Q: What does PBEsol ΔSCF on r²SCAN+rVV10 geometries give for a surface Ni atom (bonded to 9 Ni, and to Mo of the adsorbate; 0.2 Å below the adsorbate-free surface's top heavy atom) beside the adsorbed product of the step MoCl5 → MoCl4* + Cl* on adsorbate-free Ni(111) (coverage 1.20 per nm²) (remark: its lab check passed, but had no case like this; the product may have lower forms; about the mean of a spin-split line)?
A: The Ni 2p3/2 binding energy shift relative to the substrate peak is 0.39 eV.

Task: estimate the RPBE ΔSCF on r²SCAN+rVV10 geometries result for a surface Ni atom (bonded to 5 Si, and to I and Ti of the adsorbate; level with the adsorbate-free surface's top heavy atom) beside intact adsorbed TiI4 on pristine (010) facet of Pnma NiSi (smallest lattice constant b) (coverage 0.89 per nm²) (remark: its lab check passed, but had no case like this; the thin slab distorts; the surface is metastable, as it has a lower form; partly dissociated, with a bond stretched by over 18%; at best metastable, as a reacted form is lower).
Answer: Ni 2p3/2 binding energy shift relative to the substrate peak -0.97 eV